Ga<sub>4</sub>Br<sub>3</sub>Cl [Cm] was studied in HSE06+D3(BJ), where its conduction-band effective mass equals 0.20 m_e.